First-principles data

Formula  Symmetry  Theory  Remark  top zone-centre optical mode [1/cm]
KAlSi  P63/mmc  r²SCAN  without LO-TO splitting  450
CdHg₂Zn₃S₆  Pmm2, No. 25  PET-OMat-S+D3(BJ) (machine-learned potential)  without LO-TO splitting  307
Fe3N  P6322  PET-OMat-S (machine-learned potential)  without LO-TO splitting  513
BaGaH₅  P2₁, No. 4  r²SCAN  without LO-TO splitting  1978